Calculated properties

PbNiC2O6 [R-3m], at 5 GPa by HSE06 hybrid DFT → harmonic mean of the directional hole effective masses 1.556 m_e, maximum spin magnetic moment on a single atom 1.766 Bohr magnetons
InGe2Te3 [Immm], +3% biaxial strain in the (001) plane, other dimensions held by DFT (PBEsol) → theoretical energy gap 0.00 eV
Cu3In2Bi [Amm2], at 5 GPa by PBEsol+D3(BJ) → DOS near EF (about ±0.2 eV) 0.320 states/eV per atom
C4H9Cl2F3O3PSeSb [P2_1/c] by r²SCAN+D3(BJ) (remark: doubtful: two programs disagree under rVV10) → harmonic mean of the directional hole effective masses 3.330 m_e